DFT-HSE06 predicts that Sc2Co5NiB4 (space group Cmmm, No. 65) has a ΔHf of -0.33 eV/atom.

DFT-HSE06 predicts that CaSn2Se2S (space group Amm2, No. 38) has a ΔHf of -0.99 eV/atom.